Calculated properties

At the r²SCAN level, a tetragonal Li8Mg(110) slab (#139) shows a surface energy σ of 0.51 J m⁻².
According to r2SCAN+rVV10, a triclinic Cs12Ag5BiCuV5Te24(01-1) slab (#1) has a surface energy σ of 0.23 J m⁻².
At the r²SCAN level, a triclinic Mg5Zn14AlO(OH)20F19(110) slab (#1) shows a surface energy σ of 0.71 J m⁻².
At the r²SCAN level, the (112) surface of HfZr3O8 (P-1) shows a surface energy σ of 1.18 J m⁻².
According to r2SCAN+rVV10, an orthorhombic Zn3AsTe2(001) slab (#61) has a surface energy σ of 0.53 J m⁻².
At the r2SCAN+rVV10 level, an orthorhombic AuI(310) slab (#63) (remark: perhaps lowered by a distortion) shows a surface energy σ of 0.17 J m⁻².
At the r²SCAN level, the (011) surface of Ba3SnS5 (Pnma) shows a surface energy σ of 0.34 J m⁻².
According to r2SCAN+rVV10, the (001) surface of Ge2WO2F6 (Pc) (remark: perhaps lowered by a distortion) has a surface energy σ of 0.41 J m⁻².
At the r²SCAN level, the (102) surface of La3CSb (Pnma) shows a surface energy σ of 0.79 J m⁻².
At the r²SCAN level, a hexagonal Zr2Nb2Mn3Fe3Si2(11-20) slab (#187) shows a surface energy σ of 2.16 J m⁻².
At the r²SCAN level, a tetragonal Al2SeO6(100) slab (#136) shows a surface energy σ of 1.25 J m⁻².
According to r²SCAN, a tetragonal W3Al(001) slab (#129) has a surface energy σ of 1.45 J m⁻².